Simulation summary

Formula, Space group, Case, Functional, Remark, Result
Ag2Al, Cmc21, -, PBEsol, -, mean density of states in a window of roughly ±0.2 eV centred on EF 0.292 states/eV per atom
Ag2PbBr4, C2/m, -0.75% biaxial strain parallel to (010), PBEsol, without LO-TO splitting, highest Γ-point phonon frequency 162 cm-1
Ga4SiO8, C2/m, -, HISS, -, calculated E_gap 5.8 eV
CaHfSe3, P-1, -, r2SCAN, -, enthalpy of formation -1.7 eV/atom
InAl2GaAsBi3, Pm, -, Hartree-Fock, -, volume 32 Å3/atom
CsCuSe, Cmcm, -, MACE-MPA-0+D3(BJ) (machine-learned potential), -, Hill shear modulus 6.73 GPa; Young's modulus E in the Hill approximation 17.91 GPa; Hill-averaged Poisson ratio 0.331; longitudinal acoustic velocity (polycrystalline average) 2.486 km s⁻¹; polycrystalline transverse sound velocity 1.249 km s⁻¹; Debye temperature ΘD from the average sound velocity 127.1 K
WTiSi3C5, P3m1, -, HSE06, doubtful: the cell's symmetry or starting geometry may have kept it from a lower structure, lowest optical-branch frequency at the BZ center (negative for an imaginary mode) -166.3 cm-1
TiMoInC, P-6m2, -, PBEsol, -, electrical resistivity at 300 K 38 micro-ohm cm